Computed values

DFT-HSE06 run on RbLi₂As [Fm3̄m] finished: calculated VBM–CBM gap = 2.11 eV
DFT-PBEsol run on SrMgLa₂ [Fm3̄m] (remark: without LO-TO splitting) finished: highest phonon wavenumber at q = 0 (without LO–TO splitting) = 165 cm⁻¹
PET-MAD-S 1.6 (machine-learned potential) run on La₂CuAu [Amm2] finished: compression modulus = 57 GPa
DFT-HSE06 run on Mg3TiIr4 [P4/mmm] (remark: doubtful: it includes the strain energy of another functional's geometry) finished: E_f = -0.68 eV atom⁻¹
AM05 run on CaF2-type CoSi₂, +1% biaxial strain in the (001) plane finished: mean density of states in a window of roughly ±0.2 eV centred on EF = 0.345 states/eV per atom, avg. Fermi velocity vF = 7.431 10⁵ m/s, unscreened plasma energy averaged over polarisation directions = 6.428 eV, in-plane Drude plasma frequency = 6.480 eV, ħω_p,c = 6.321 eV, bulk resistivity × MFP, directional mean = 9.253 10⁻¹⁶ Ω m²; vs experiment: unstrained CoSi2 (Fm-3m): plasma energy 5.8 eV (optical)
PET-OMAD-S (machine-learned potential) run on CdHfO₃ [R3̄], +2.4% biaxial strain in the (10-10) plane finished: average volume per atom = 13.3 Å³/atom
DFT-r2SCAN run on CaLa₂Zn [P4/mmm] finished: average volume per atom = 34.0 Å³/atom
optPBE-vdW run on CsRbCu4V2S8 [Pm] finished: E_mix (ref. RbCu₂VS₄ and CsCu₂VS₄, both Ama2) = 1.284 meV/atom
DFT-HSE06 run on ZrRh₂Ga [I4/mmm] finished: average volume per atom = 15.4 Å³/atom
GW (G₀W₀@r2SCAN) run on YGaO₂S [P4mm] finished: calculated minimum vertical band gap = 4.039 eV
DFT-PBEsol run on ordered Mg₀.₅Hg₀.₅Si₀.₅Ge₀.₅P₂ [I4̄] finished: average volume per atom = 21.4 Å³/atom
vdW-DF3-opt1 run on LaInF₆ [Fm3̄m], +1% biaxial strain in the (001) plane finished: average volume per atom = 21.7 Å³/atom
DFT (LDA) run on Sr₂PdPtBi₂ [Pc] (remark: doubtful: it includes the strain energy of another functional's geometry) finished: E_f = -0.73 eV atom⁻¹
HISS run on NaInSnF₆ [P312] finished: calculated minimum vertical band gap = 5.151 eV, hole conductivity effective mass (directional harmonic mean) = 1.817 mₑ, arithmetic mean of the Voigt and Reuss shear moduli = 7.37 GPa, VRH Young's modulus = 19.82 GPa, c11 = 39.16 GPa, c12 = 23.58 GPa
DFT-r2SCAN run on V₂W [I4/mmm] finished: mean density of states in a window of roughly ±0.2 eV centred on EF = 1.137 states/eV per atom, avg. Fermi velocity vF = 4.257 10⁵ m/s, unscreened plasma energy averaged over polarisation directions = 7.037 eV, in-plane Drude plasma frequency = 7.441 eV, ħω_p,c = 6.150 eV, bulk resistivity × MFP, directional mean = 5.122 10⁻¹⁶ Ω m²
PET-OMAD-S (machine-learned potential) run on YTa₂Ru₃ [P4/mmm] finished: softest optical mode frequency at q = 0 (negative if unstable) = 65.92 cm⁻¹